Computed values

According to DFT-r2SCAN, rhombohedral Zn3GaAlSe6 [R3] has a field gradient Vzz (Zn) of -3.94 ×10²¹ V/m², a field gradient's asymmetry (Zn) of 0.43, a quadrupole coupling size (Zn) of 11.6 MHz, a highest NQR line (Zn) of 3.37 MHz, a field gradient Vzz (Ga) of 1.44 ×10²¹ V/m² and a field gradient's asymmetry (Ga) of 0.00.
At the r²SCAN+rVV10 level, the 197Au Mössbauer effect in antiperovskite rubidium auride oxide shows a quadrupole splitting (Au) of 0.00 mm/s.
At the r²SCAN+rVV10 level, monoclinic Rb3CuMg2Cl9 [C2/m] shows an electron density of states mass of 3.9 m_e, an effective density of conduction states at 300 K of 1.9e+20 per cm³, a distance to the next conduction band of its spin of 3.63 eV, a hole mass of 2.9 m_e, a hole density of states mass of 4.9 m_e and an effective density of valence states at 300 K of 2.8e+20 per cm³.
At the DFT-r2SCAN level, tetragonal CaPd8Cu4 [I4/mmm] shows a quadrupole coupling size (Cu) of 9.14 MHz and a highest NQR line (Cu) of 4.65 MHz.
At the DFT-r2SCAN level, tetragonal NH4AgBr3 [P-4m2] shows a states at the Fermi level per eV per atom of its element (Ag 4d) of 0.34, a states at the Fermi level per eV per atom of its element (N 2p) of 0.00, a states at the Fermi level per eV per atom of its element (H 1s) of 0.00 and a states at the Fermi level per eV per atom of its element (Br 4p) of 0.31.
According to DFT-r2SCAN, tetragonal KBa2AcF8 [I-4m2] has a field gradient Vzz (K) of -0.42 ×10²¹ V/m², a field gradient's asymmetry (K) of 0.00, a quadrupole coupling size (K) of 0.610 MHz, a highest NQR line (K) of 0.305 MHz, a field gradient Vzz (Ac) of 2.45 ×10²¹ V/m² and a field gradient's asymmetry (Ac) of 0.00.
According to r²SCAN shifted to the HSE06 gap, monoclinic RuAsSe [P2_1] has a refractive index at long wavelengths of 3.94, an electronic permittivity of 15.5, a refractive index at 589 nm of 4.83, a birefringence at long wavelengths of 0.237, a birefringence at 589 nm of 0.239 and an onset of direct absorption at 1 per μm of 1.91 eV.
At the DFT-r2SCAN level, tetragonal Hf4AgZn [P4/mmm] shows a states at Fermi level with spin-orbit coupling of 0.52 per eV per atom.
According to DFT-r2SCAN, monoclinic ZnAsF5 [C2/c] has a shear modulus of 15.6 GPa, a Young's modulus of 38.8 GPa, a Poisson ratio of 0.24, a density of 4.20 g/cm³, a hydrostatic bulk modulus of 20.3 GPa and a universal anisotropy index of 4.2.
According to DFT-r2SCAN, monoclinic Ba2Ir2Sn [C2/c] has an absorption of a small sphere in water (400 to 700 nm) of 13 μm²/μm³ and an absorption of a small sphere in water (700 to 1350 nm) of 4.2 μm²/μm³.
At the DFT-r2SCAN level, orthorhombic Fe2Rh3Pt2 [Cmmm] shows a magnetic moment of 0.00 μB/atom.
At the DFT-r2SCAN level, CsAcO2 [R-3m] shows a formation energy of -2.73 eV/atom.